rhombohedral K2Sn2O3 (R-3m) by GW (G₀W₀@PBE) => calculated band gap 1.74 eV
wurtzite ZnSe (P63mc), (10-10) surface, 3.5 Å film by HSE06@PBE => calculated smallest direct gap 3.300 eV [lab value: bulk ZnSe (wurtzite, P63mc): band gap 2.8 eV (0 K, direct)]
fluorite-type cobalt disilicide (Fm-3m), neutral vacant silicon site (VSi), 24-atom cell by DFT-r2SCAN => density of states within about 0.4 eV of the Fermi level 0.424 states/eV per atom
monoclinic Sn4Bi2Se7 (C2/m), antimony at the tin position (SbSn) (site 2 of 2), 12.5% Sb by DFT-PBE => density of states within about 0.4 eV of the Fermi level 0.174 states/eV per atom
cubic AuSb2 (gold diantimonide) (Pa-3), (001) surface plane, 13.3 Å film by r2SCAN+rVV10 => density of states within about 0.2 eV of the Fermi level 0.355 states/eV per atom
trigonal AgCuAl (P3m1) by EAM (force field) => bulk modulus 120 GPa
CoPtNi (P2/m), (001) surface, 12.8 Å film by DFT-PBE => net magnetic moment 0.98 μB per atom
orthorhombic Ba2BiSbO4Cl2 (Amm2) by MACE-MPA-0 (machine-learned potential) => volume 22.7 Å³ per atom
cubic dilithium sulfide, (110) surface plane, 10.1 Å film by DFT-r2SCAN => mean distance to the nearest neighbour 2.411 Å, distance between the film's outermost nuclei 7.943 Å
HfS2, neutral Hf vacancy in a sheet, 36-atom cell, S-rich by DFT-PBEsol (remark: doubtful) => formation energy 4.66 eV
B4N3P (Cm), O substituting for N (site 2 of 3), 1 in 12 by DFT-PBE => substitution energy 0.22 eV
Mn2SiGe (P21) by PET-OMat-S (machine-learned potential) => shear modulus (Hill average) 96.10 GPa, Young's modulus (Hill average) 222.8 GPa
trigonal Mg2Cd2Se3Te (P3m1), (11-20) surface plane, 4.4 Å film by RPBE => ionization potential 5.94 eV
VB, (001) film, about 9 Å thick by DFT-r2SCAN => work function 3.92 eV
tetragonal KLaTi2O6 (P4/mmm), nitrogen at the oxygen position (NO) (site 2 of 3), 16.7% N by DFT (LDA) => net spin moment of the cell 1 μB
Ti2CN (R-3m), neutral N vacancy, 28-atom cell, from the pure elements by DFT (LDA) (remark: doubtful: it includes the strain energy of another functional's geometry) => formation energy 3.25 eV
orthorhombic MgCdZnO3 (Imm2), (100) surface plane, 8.3 Å film by DFT-PBEsol => ionization potential 5.54 eV
trigonal ScCuTe2 (P3m1) by MACE-MPA-0 (machine-learned potential) => elastic constant C44 20.56 GPa, Poisson's ratio (Hill average) 0.328, longitudinal speed of sound in a polycrystal 3.885 km/s, transverse speed of sound in a polycrystal 1.965 km/s, elastic Debye temperature 220.6 K
AuCuFe2Bi2, (001) slab, about 8 Å thick, with P for the outermost Bi by DFT-PBE => mean distance to the nearest neighbour 2.696 Å, height between the outermost atoms 3.851 Å, distance from a replaced site to the nearest atom of the rest of the film 2.728 Å
rhombohedral ZrTiN2 (R-3m), tin at the titanium position (SnTi), 1 in 7 by DFT-PBE => lattice constant a 3.170 Å, lattice constant c 15.40 Å, mean distance from the doped site to its 6 nearest neighbours 2.213 Å, change in volume per atom 2.543 %
monoclinic HfTiO4 (hafnium titanate) (C2/m), (001) surface plane, 19.5 Å film by optB88-vdW (remark: doubtful: it includes the strain energy of another functional's geometry) => surface energy 1.44 J/m²
NbMoAs2 (P-6m2) by DFT-PBEsol => formation energy -0.13 eV per atom
tetragonal LaCuOSe (lanthanum copper oxyselenide) (P4/nmm), (100) surface plane, 8.1 Å film by DFT-HSE06 => ionization potential 4.29 eV
tetragonal Zr2Ga (I4/mcm), neutral antisite gallium on the zirconium sublattice (GaZr), 24-atom cell, Zr-rich by PW91 (remark: doubtful: it includes the strain energy of another functional's geometry) => formation energy 1.97 eV
monoclinic Be6Te5Se (Cm) by DFT (LDA) => hole mass (harmonic mean over directions) 0.289 m_e, highest zone-centre vibration of the computed cell 529.8 cm⁻¹, energy of mixing from BeSe and BeTe in the F-43m structure 15.26 meV/atom
rutile GeO2 (P42/mnm), B substituting for Ge, 1 in 8 by DFT-r2SCAN => lattice constant a 4.455 Å, lattice constant c 2.831 Å, mean distance from the doped site to its 6 nearest neighbours 1.984 Å, change in volume per atom 0.175 %
hexagonal In2TeSe (P6_3mc), nanosheet, 1 layer by PBEsol+D3 (remark: doubtful) => electron affinity 3.97 eV
B2CTe, sheet by DFT-PBE (remark: doubtful) => work function 2.99 eV
tetragonal YInV2O8 (I-4), neutral vacant vanadium site (Va(V)) (site 2 of 2), 24-atom cell by rSCAN => net spin moment of the cell 5 μB, largest spin moment on one atom 0.902 μB
tetragonal EuLuV2Se8 (I-4m2) by SevenNet-0 (machine-learned potential) => formation energy -0.89 eV per atom
cubic CsRb3Au4 (Im-3m) by DFT (LDA) => bulk modulus 22 GPa
NaTl (sodium thallide), (110) slab, about 8 Å thick, with Cd for the outermost Na by DFT-PBE => work function 3.76 eV